{"formula": "clean (111) facet of Cu", "case": "reaction Hf(NO3)4 → HfN4O12* (with its ring open) at a full inhibitor layer of aniline (bound by aniline → C6H6N* + ½ H2; 5.4 per nm²), cell footprint 1.48 nm²", "xc": "r²SCAN+rVV10", "remark": "not checked against measurements; a surface atom is drawn up, over an unknown barrier", "reaction energy (from the separated reactants to the adsorbed products) [eV]": 0.05}
{"formula": "reaction Ru(dmbd)(CO)3* + O* → Ru(CH3C(CH)C(CH2)CH3)(CO)3* + OH* on Ru(10-11)", "case": "dmbd: 2,3-dimethylbutadiene", "xc": "rev-vdW-DF2", "remark": "this method puts whole depositions too far uphill", "reaction energy (each species adsorbed separately) [eV]": 0.06}
{"formula": "reaction CO* → C* + O* on Si-terminated CoSi2(111) precovered with 16.1 Si per nm²", "case": "1.12 nm² of surface per periodic cell", "xc": "r²SCAN+rVV10//rev-vdW-DF2", "remark": "not checked against measurements; the surface itself rearranges", "reaction energy (each species adsorbed separately) [eV]": -0.05}
{"formula": "Cl-transfer step from adsorbed RhCl(CO) to the Rh(211) surface, RhCl(CO)* → Rh(CO)* + Cl*", "xc": "optB88-vdW//rev-vdW-DF2", "remark": "this method puts whole depositions too far uphill", "reaction energy (each species adsorbed separately) [eV]": -0.15}
{"formula": "CH3CH2CH2CH* → CH3CH2CH2C* + H* on the Si-terminated Mo3Si(110) surface", "xc": "rev-vdW-DF2", "remark": "not checked against measurements", "reaction energy (each species adsorbed separately) [eV]": 0.20}
{"formula": "the reaction SiBr2I2* → SiBrI2* + Br* on Si-terminated tetragonal WSi2(112)", "xc": "RPBE//rev-vdW-DF2", "remark": "not checked against measurements; an adsorbate has partly split; a pose with a barely broken bond is lower", "reaction energy (each species adsorbed separately) [eV]": -1.14}
{"formula": "dissociation of TiCl* into Ti* and Cl* on Si-terminated C49 TiSi2(021) (lattice parameters a < c < b)", "xc": "optB88-vdW//rev-vdW-DF2", "remark": "this method puts whole depositions too far uphill", "reaction energy (each species adsorbed separately) [eV]": 0.74}
{"formula": "H-transfer step from adsorbed SiH2F to the Ir(111) surface, SiH2F* → SiHF* + H*", "xc": "RPBE//rev-vdW-DF2", "remark": "not checked against measurements", "reaction energy (each species adsorbed separately) [eV]": -1.02}
{"formula": "amorphous Ta2O5 surface with an OH density of 4.7 nm⁻²", "case": "reaction O-[C5H13O2Si]* + MoO2Cl2 → O-MoO2Cl* + [C5H13O2Si]Cl at a full inhibitor layer of trimethoxy(propyl)silane (bound by Si(nPr)(OMe)3 + H* → SiC5H13O2* + CH4O; 1.6 per nm²), less one molecule per cell,, cell footprint 1.27 nm²", "xc": "ωB97M-V//r²SCAN+rVV10", "remark": "not checked against measurements; one patch of a glass that a learned potential made; the separated products may be too high; the slab has a lower form", "reaction energy (from the separated reactants to the separated products) [eV]": 0.66}
{"formula": "bare TiN(100)", "case": "reaction APTES → C9H22NO3Si* + H* (by N-H scission, with the H going to the surface's N; APTES = (3-aminopropyl)triethoxysilane), 1.16 nm² cell", "xc": "r²SCAN+rVV10", "remark": "not checked against measurements; the product is barely a minimum", "reaction energy (from the separated reactants to the adsorbed products) [eV]": -1.52}
{"formula": "amorphous Si3N4 with 4.3×10¹⁴ cm⁻² NH2 and 4.3×10¹⁴ cm⁻² NH", "case": "reaction N-H* + HfI4 → N-HfI3* + HI at a full inhibitor layer of butanal (bound by butanal → C4H8O*; 0.9 per nm²), cell footprint 1.16 nm²", "xc": "optB88-vdW//r²SCAN+rVV10", "remark": "not checked against measurements; its edge-sharing tetrahedra may be unusually reactive; one patch of a glass that a learned potential made; other bonds change too; the slab has a lower form", "reaction energy (from the separated reactants to the adsorbed products) [eV]": -1.89, "reaction energy (from the separated reactants to the separated products) [eV]": -0.95}
{"formula": "dissociation of Al(N(CH3)2)I2* into Al(N(CH3)2)I* and I* on Al-terminated γ-TiAl(110)", "xc": "r²SCAN+rVV10//rev-vdW-DF2", "remark": "this method puts whole depositions too far uphill; the slab's lower magnetic state isn't used", "reaction energy (each species adsorbed separately) [eV]": 0.00}
{"formula": "Cl-transfer step from adsorbed SiH2Cl2 to the Mo(110) surface, SiH2Cl2* → SiH2Cl* + Cl*", "xc": "rev-vdW-DF2", "remark": "not checked against measurements", "reaction energy (each species adsorbed separately) [eV]": -0.94}
{"formula": "methylated amorphous SiO2 with 2.8 × 10¹⁴ Si-CH3/cm² and 1.4 × 10¹⁴ OH/cm² (SiOCH model)", "case": "reaction O-H* + HfCp2Me2 → O-Hf(C5H5)Me2* + CpH (HfCp2Me2 = bis(cyclopentadienyl)dimethylhafnium), cell footprint 1.45 nm²", "xc": "HSE06-D3(BJ)//r²SCAN+rVV10", "remark": "not checked against measurements; one patch of a glass that a learned potential made; the slab may have a lower form", "reaction energy (from the separated reactants to the adsorbed products) [eV]": -1.02, "reaction energy (from the separated reactants to the separated products) [eV]": -0.50, "desorption energy of the gaseous product [eV]": 0.52}
{"formula": "the reaction CH3CH2CHC* → CH3CHCHC* + H* on Al/Ni-terminated NiAl(110)", "xc": "RPBE//rev-vdW-DF2", "remark": "not checked against measurements", "reaction energy (each species adsorbed separately) [eV]": 0.56}
{"formula": "the reaction NiI2* → NiI* + I* on Ni(111)", "xc": "rev-vdW-DF2", "remark": "this method puts whole depositions too far uphill", "reaction energy (each species adsorbed separately) [eV]": 0.26}
{"formula": "the reaction (Cp)* → cyclo[CCHCHCHCH]* + H* on Al-terminated Al3Ti(110)", "xc": "r²SCAN+rVV10//rev-vdW-DF2", "remark": "not checked against measurements", "reaction energy (each species adsorbed separately) [eV]": 0.49}
{"formula": "W(110) with 3.5 F per nm² on its terrace", "case": "etch step *WO2 + *F → WO2F(g) (the W is an adatom, and takes F from the terrace), 1.13 nm² cell", "xc": "RPBE//r²SCAN+rVV10", "remark": "not checked against measurements", "reaction energy (to the adsorbed products, before desorption) [eV]": -0.28}
{"formula": "amorphous HfO2 surface with an OH density of 6.7 nm⁻²", "case": "reaction EtOH → OEt* + H* (by O-H scission; EtOH = ethanol), cell footprint 1.19 nm²", "xc": "r²SCAN+rVV10", "remark": "not checked against measurements; one patch of a glass that a learned potential made", "reaction energy (from the separated reactants to the adsorbed products) [eV]": -1.04}
{"formula": "MoO(NH)(OH)Cl* → MoO(NH)Cl* + OH* on the Mo/N-terminated β-Mo2N(001) surface", "xc": "RPBE//rev-vdW-DF2", "remark": "this method puts whole depositions too far uphill", "reaction energy (each species adsorbed separately) [eV]": 0.84}
{"formula": "the reaction Hf(NH)Br* → HfNBr* + H* on Hf/N-terminated HfN(100)", "xc": "r²SCAN+rVV10//rev-vdW-DF2", "remark": "this method puts whole depositions too far uphill; the program warned about an electronic state", "reaction energy (each species adsorbed separately) [eV]": 0.28}
{"formula": "the reaction TaH* → Ta* + H* on Si-terminated TaSi2(10-12)", "xc": "rev-vdW-DF2", "remark": "this method puts whole depositions too far uphill; the surface itself rearranges", "reaction energy (each species adsorbed separately) [eV]": 0.24}
{"formula": "surface reaction TaNCl2(a) → TaNCl(a) + Cl(a) on the N termination of ε-TaN(10-11)", "xc": "optB88-vdW//rev-vdW-DF2", "remark": "this method puts whole depositions too far uphill", "reaction energy (each species adsorbed separately) [eV]": -0.06}
{"formula": "dissociation of Al(CH3CH(CH2)CH3)2(Me-amd)* into Al(CH3CH(CH2)CH3)2* and Me-amd* on Al/Ir-terminated IrAl(110)", "case": "Me-amd: N,N'-dimethylacetamidinate", "xc": "r²SCAN+rVV10//rev-vdW-DF2", "remark": "this method puts whole depositions too far uphill", "reaction energy (each species adsorbed separately) [eV]": -0.29}